When cubic BaTaO₃ [Pm3̄m, cubic] is calculated with revTPSS, the atomic volume is 13.8 Å³/atom. When hexagonal MnRuP [P6̄2m, hexagonal] is calculated with DFT-r2SCAN (remark: not the ground state), the stiffness matrix element C13 is 137.4 GPa, the stiffness matrix element C33 is 265.7 GPa, the stiffness matrix element C44 is 100.4 GPa, the maximum site-projected spin moment is 3.842 μ_B, the polycrystalline Poisson's ratio ν (Hill average) is 0.290 and the polycrystalline P-wave velocity is 6.458 km s⁻¹. We ran EAM (force field) on monoclinic Co₃Ag₄Cu [P2/m, monoclinic] and found that its atomic volume is 14.4 Å³/atom. When monoclinic V₂W₅ [C2/m, monoclinic] is calculated with DFT-r2SCAN, the atomic volume is 15.1 Å³/atom. When monoclinic CrSi [P2₁/c, monoclinic] (-1% uniaxial strain parallel to [100]) is calculated with DFT-PBEsol, the D(E) averaged from about 0.2 eV below to about 0.2 eV above EF is 0.672 states/eV per atom, the E_strained − E_unstrained is 1.376 meV/atom and the uniaxial stress (+ tensile, − compressive) is -3.904 GPa. When Sr2MgH6 [P-3m1] is calculated with SevenNet-0 (machine-learned potential), the stiffness matrix element C44 is 26.61 GPa, the polycrystalline Poisson's ratio ν (Hill average) is 0.239, the polycrystalline P-wave velocity is 4.899 km s⁻¹, the transverse elastic wave velocity in the polycrystal is 2.868 km s⁻¹ and the elastic-constant Debye temperature TD is 411.1 K. When tetragonal BaHfP₂ [P4/nmm, tetragonal] is calculated with HSEsol, the D(E) averaged from about 0.2 eV below to about 0.2 eV above EF is 0.058 states/eV per atom. When tetragonal AuGaTe₂ [I4̄2d, tetragonal] is calculated with DFT-PBEsol, the atomic volume is 29.5 Å³/atom.